DFT results

Within RPBE//rev-vdW-DF2, HCN on N/Ti-terminated TiN(100) (remark: the same calculation in rev-vdW-DF2 missed its lab check) is found to have an adsorption energy (negative if bound) of -0.07 eV and a formation energy (against CH4(g), NH3(g) and H2(g)) of 3.13 eV. Within r²SCAN on r²SCAN+rVV10 geometries, the reaction Si-CH3 + HCl → Si-Cl + CH4 of one molecule with one Si-CH3 bond in porous low-k organosilicate glass (SiCOH) with two methyl groups per three Si atoms (simulated as Si<sub>27</sub>C<sub>18</sub>O<sub>45</sub>H<sub>54</sub>) (single typical site: bond length 1.83 Å, Si under attack with 3 O and 1 C neighbors, departing C with 3 H and 1 Si neighbors and angles to the bond of 110°, 110° and 112°) (remark: not checked against measurements; the glass is a bond-switching model) is found to have an energy of the molecule beside the bond before it reacts (relative to the free gas and the empty glass) of -0.21 eV. Within r²SCAN+rVV10, the band of the bend of OH bonded to two La (the higher in wavenumber of 2 such; one mode per cell) on hydroxylated hexagonal La<sub>2</sub>O<sub>3</sub>(0001) surface with 10.0 OH/nm² (slab model with a cell area of 1.2 nm²) (remark: not checked against measurements; one of several forms of this termination) is found to have an infrared intensity (per cell, field normal to the surface) of 1.4 km/mol. Within r²SCAN+rVV10, hydroxylated rutile SnO2(110), with 4.7 terminal OH and 4.7 bridging OH per nm², after replacing 4.7 OH per nm² by F (in-plane supercell area: 1.29 nm2) (remark: sensitive to the slab's thickness) is found to have a shift of the vacuum level from the unmodified surface (against the potential deep in the slab) of 1.14 eV. Tricarbonyl(1,3-cyclohexadiene)ruthenium adsorbed on a-MoO<sub>3</sub> surface (4.1 OH nm⁻²) representing the native oxide of molybdenum (surface cell area 1.46 nm², p = 10 Pa) was studied in transition-state theory on HSE06-D3(BJ)//r²SCAN+rVV10 (remark: not checked against measurements; an electron probably moves on adsorption; one patch of a glass that a learned potential made), where its log10 of the equilibrium fractional coverage by the intact molecule, ignoring reactions (250 °C) equals -6.5. Within HSE06-D3(BJ)//r²SCAN+rVV10, butanethiol adsorbed on wurtzite CoO(0001) with 5.7 bridging OH per nm² (a model of cobalt's native oxide) (1.40 nm² cell) (remark: not checked against measurements; includes a rearrangement of the surface) is found to have a molecular adsorption energy (negative if bound) of -1.03 eV. the Al<sub>3</sub>Sc(111) slab with one B atom substituted at the Sc site 2.6 Å below its Al/Sc-terminated surface (optimized geometry has B off its nominal site) was studied in rev-vdW-DF2 (remark: this method missed its lab check on pure metals), where its substitution energy (B taken from gaseous BH3 minus 3/2 H2, Sc returned to solid Sc) equals 2.29 eV and its segregation energy (from the like site 4.9 Å deep, negative if this site is favored) equals -0.43 eV. Tetrakis(dimethylamido)hafnium adsorbed on a full inhibitor layer of aniline (bound by aniline + OH* → C6H6N* + H2O; 2.3 per nm²) on hydroxylated m-ZrO<sub>2</sub>(-111) with 4.5 × 10¹⁴ bridging OH/cm² (1.33 nm² periodic slab model) was studied in r²SCAN+rVV10 (remark: it binds more strongly between the inhibitors), where its shortest distance from the molecule's H to the surface's Zr equals 2.49 Å, its height of the precursor's Hf above the undisturbed layer's top heavy atom equals 1.7 Å and its net Bader charge of the adsorbed molecule equals 0.02 e. the pristine copper (110) substrate was studied in PBEsol on r²SCAN+rVV10 geometries, where its work function equals 4.56 eV. Within DFT (LDA), wurtzite-type GaN with indium substituted on 33.3% of the cation sites ((0001) thin film, 0% epitaxial strain, one Ga<sub>32</sub>In<sub>16</sub>N<sub>48</sub> SQS supercell, lowest unconstrained path found for ferroelectric switching of 48 f.u.) (remark: not checked against measurements) is found to have a switching barrier of 110.1 meV per formula unit. The reaction Cl* + H* → HCl(g) (recombinative desorption) at the two atoms of one dimer (Si-Cl and Ge-H) on otherwise H-terminated Si(001)-(2×1) (2.36 nm² simulation cell) was studied in ωB97M-V//r²SCAN+rVV10 with a CCSD(T) cluster correction (remark: r2SCAN+rVV10 missed its lab check on barriers; no saddle was found), where its activation barrier equals 2.70 eV. Within RPBE on r²SCAN geometries, In at an Ta site in a-Ru<sub>50</sub>Ta<sub>50</sub> (mean across local environments, one per site) (remark: the same calculation in r2SCAN missed its lab check; a learned potential made the glass; only 2 sites gave a value; sites were chosen for an easy hop of the host's atom) is found to have an activation energy of the vacancy hop relative to Ta's own (barrier difference less binding) of -0.69 eV. MgIn (P4/mmm, #123) was studied in PBEsol + Boltzmann transport (remark: the same calculation in r2SCAN missed its lab check), where its phonon-limited resistivity at 295 K (along a) equals 4.79 μΩ cm, its phonon-limited resistivity at 295 K (along c) equals 5.97 μΩ cm and its phonon-limited resistivity at 295 K (averaged over directions) equals 5.13 μΩ cm. Pentakis(dimethylamido)tantalum adsorbed on a-Al<sub>2</sub>O<sub>3</sub> (7.2 OH/nm²) (1.11 nm² periodic slab model) was studied in transition-state theory on ωB97M-V//r²SCAN+rVV10 (remark: not checked against measurements; crowded by its periodic images; includes a rearrangement of the surface; one patch of a glass that a learned potential made; the slab has a lower form), where its Arrhenius activation energy of molecular desorption (250 °C) equals 1.72 eV, its log10 of the rate constant of molecular desorption in s⁻¹ (150 °C) equals 1.7, its log10 of the rate constant of molecular desorption in s⁻¹ (250 °C) equals 5.6, its log10 of the rate constant of molecular desorption in s⁻¹ (350 °C) equals 8.3 and its log10 of the rate constant of molecular desorption in s⁻¹ (450 °C) equals 10.2. Within transition-state theory on rev-vdW-DF2//r²SCAN+rVV10, (1-ethyl-1,4-cyclohexadiene)(ethylbenzene)ruthenium adsorbed on a full inhibitor layer of pyridine (bound by pyridine → pyridine*; 2.5 per nm²) on clean (0001) surface of ruthenium (surface cell area 1.57 nm², p = 10 Pa) (remark: not checked against measurements; with estimated vibrations) is found to have a log10 of the equilibrium fractional coverage by the intact molecule, ignoring reactions (250 °C) of -7.3. Within r²SCAN+rVV10, the tetragonal polymorph of Hf<sub>0.5</sub>Zr<sub>0.5</sub>O<sub>2</sub> (P42/nmc) with cerium replacing 6.25% of the host cations (ε<sub>xx</sub> = ε<sub>yy</sub> = -1% referred to the polar phase's (001) plane, this phase's own lowest-energy orientation, one SQS realization, Hf<sub>15</sub>Zr<sub>15</sub>Ce<sub>2</sub>O<sub>64</sub>) is found to have a density of 8.307 g/cm³ and an effective polar phonon frequency of 197 cm-1. the reaction Cu(CH3N(CH3)CH2C(CH3)O)(dmap)* → Cu(dmap)* + CH3N(CH3)CH2C(CH3)O* on Al-terminated θ-CuAl2(001) (dmap: 1-dimethylamino-2-propoxide) was studied in rev-vdW-DF2 (remark: an earlier saddle may be higher), where its Cu-C distance in the transition state (breaking bond) equals 2.85 Å, its magnitude of the transition state's imaginary frequency (rigid slab) equals 42 cm-1, its net Bader charge on the adsorbate in the transition state equals -2.89 e and its zero-point correction to the forward barrier equals -0.01 eV. The reaction Si3H8(g) → SiH(SiH3)2* + H* (dissociative adsorption) at neighbouring atoms of two dimers in one row (bare Ge and bare Ge) on 2×1 reconstruction of the clean Ge(001) surface (2.56 nm² simulation cell) was studied in transition-state theory on RPBE//r²SCAN+rVV10 (remark: r2SCAN+rVV10 missed its lab check on barriers), where its log10 of the rate of crossing the barrier in s⁻¹ (from the gas at 1 Torr, per free site, 300 °C) equals -6.3, its log10 of the rate of crossing the barrier in s⁻¹ (from the gas at 1 Torr, per free site, 400 °C) equals -5.3 and its log10 of the rate of crossing the barrier in s⁻¹ (from the gas at 1 Torr, per free site, 500 °C) equals -4.6. Within B2GP-PLYP-D3(BJ)//ωB97X-D3(BJ), the gas-phase dissociative ionization e⁻ + GeH(NMe2)2 → GeH(NMe2)⁺ + NMe2 + 2 e⁻ (remark: not checked against measurements) is found to have a thermochemical threshold energy at 0 K of 9.53 eV. the reaction CClBrI<sub>2</sub>(g) + e⁻ → CBrI<sub>2</sub>⁺(g) + Cl⁻(g) + e⁻ was studied in PBE0-D3(BJ)//ωB97X-D3(BJ) (remark: not checked against measurements), where its thermochemical threshold energy at 0 K equals 6.81 eV. An O atom (neighbours Zn at 1.95 Å (which has 4 O), Zn at 1.98 Å (4 O), Zn at 2.03 Å (4 O), Zn at 2.06 Å (4 O); H at 2.18 Å; 2.18 Å from the defect) at interstitial H (charge 0; as H on metal; nearest metals Zn at 1.7 Å, Zn at 1.7 Å, Zn at 2.6 Å, Zn at 2.8 Å and Zn at 2.9 Å) in amorphous In-Zn-O with In:Zn = 1:5 was studied in LAK on r²SCAN geometries (remark: a learned potential made the glass; this form is never the stable one in HSE06), where its isotropic ¹⁷O hyperfine coupling equals -47.5 MHz, its principal ¹⁷O hyperfine value (smallest in size) equals -26.5 MHz, its principal ¹⁷O hyperfine value (middle in size) equals -26.9 MHz and its principal ¹⁷O hyperfine value (largest in size) equals -89.1 MHz. Tetrakis(dimethylamido)hafnium adsorbed on a full inhibitor layer of butylphosphonic acid (bound by BuPO3H2 + OH* → PC4H10O3* + H2O; 3.4 per nm²) on a-SiO<sub>2</sub> (4.1 OH/nm²) (1.45 nm² periodic slab model) was studied in HSE06-D3(BJ)//r²SCAN+rVV10 (remark: not checked against measurements; one patch of a glass that a learned potential made; the slab has a lower form), where its molecular adsorption energy (negative if bound) equals -0.83 eV. the first transition state in the aqueous cleavage of the Si-Si bond of Si(SiH3)F2-SiH3 (a cluster model of silicon) by HF with H3O⁺ (3 further explicit waters, etchant at 1 mol/L, its parts already together, associative path; at this point: Si-F forms and H transfer) was studied in B3LYP-D4/C-PCM, where its Si-Si distance (bond to the leaving group) equals 2.343 Å, its magnitude of the imaginary frequency equals 153 cm-1, its Si-F distance (forming bond) equals 2.280 Å and its angle between the forming bond and the bond to the leaving group equals 78 degrees. The reaction B2H6(g) → BH3* + BH3(g) (dissociative adsorption; one BH3 stays on the Si atom) at the two atoms of one dimer (bare Si and bare As) on otherwise H-terminated Si(001)-(2×1) (2.36 nm² simulation cell) was studied in HSE06-D3(BJ)//r²SCAN+rVV10 (remark: not checked against measurements), where its adsorption energy before reaction (negative if bound) equals -0.27 eV and its reaction energy (from the separated reactants to the separated products) equals 1.20 eV. the H_O substitution in the Ti<sub>3</sub>AlC(001)/amorphous HfO<sub>2</sub>/Ti<sub>3</sub>AlC(001) sandwich (N = 7.2×10¹³ cm⁻², 1.8 Å from the electrode's outermost plane at interface 1, site with 1 Al and 2 Hf bonds) was studied in DFT-r2SCAN (remark: one site in one model; the oxide holds a little charge at the Fermi level; only its sign was checked against measurements), where its shift of the electron barrier (positive if the effective work function rises) equals -0.04 eV. Within ωB97M-V//ωB97X-D3(BJ), the gas-phase dissociative ionization e⁻ + Mo(NtBu)F → Mo(NtBu) + F⁺ + 2 e⁻ (remark: not checked against measurements; a ground state's spin is unsure) is found to have a thermochemical threshold energy at 0 K of 23.62 eV. Within DD-r²SCAN + one-dimensional multiphonon theory with HSE06 coupling, a native carbon interstitial in 4H-SiC (total magnetic moment 2 μB for q = 0 and 1 μB for q = -1, metastable configuration at q = 0) (remark: from an extrapolated curve; other routes probably dominate; such values missed their lab check badly, and real capture can be far faster) is found to have a direct multiphonon capture cross-section at 300 K (hole capture at charge -1) of 5.3e-22 cm². Within optB88-vdW//rev-vdW-DF2, *SiHCl<sub>3</sub> → *SiHCl<sub>2</sub> + *Cl over Ir(111) (remark: not checked against measurements) is found to have a reaction energy (each species adsorbed separately) of -1.21 eV. Within LAK on r²SCAN geometries, an O atom (bonded to 1 In and 3 Zn; 3.69 Å from the defect) at an O vacancy (charge +2; the missing O was bonded to 2 In and 1 Ga; nearest metals Ga at 2.4 Å, In at 2.6 Å, Ga at 3.2 Å, In at 3.3 Å and Zn at 3.4 Å) in amorphous In-Ga-Zn oxide (In:Ga:Zn = 3:1:2) (remark: such values missed their lab check; a learned potential made the glass) is found to have a quadrupole coupling C_Q of ¹⁷O of 2.96 MHz. the gas-phase reaction SePhCl → SeCl + Ph was studied in r²SCAN-D4//PBE0-D3(BJ) (remark: not checked against measurements), where its bond dissociation enthalpy at 298 K equals 284.3 kJ/mol. Within LAK on r²SCAN geometries, an O atom (bonded to 3 In and 1 Ga; 3.21 Å from the defect) at an O vacancy holding one H (charge +1; as H on metal; the missing O was bonded to 3 In; nearest metals In at 2.1 Å, In at 2.2 Å, In at 2.3 Å, In at 3.5 Å and In at 3.8 Å) in amorphous oxide with a metal composition of In:Ga:Zn = 10:1:1 (remark: such values missed their lab check; a learned potential made the glass) is found to have a quadrupole coupling C_Q of ¹⁷O of -2.00 MHz. the gas-phase reaction Zn(acac)2(NMe3) → Zn(acac)2 + NMe3 (acac: acetylacetonato) was studied in a collision-limit estimate on ωB97M-V//PBE0-D3(BJ) (remark: not checked against measurements), where its log10 of an upper bound on the high-pressure rate constant in s⁻¹ (200 °C) equals 11.7 and its log10 of an upper bound on the high-pressure rate constant in s⁻¹ (300 °C) equals 12.8.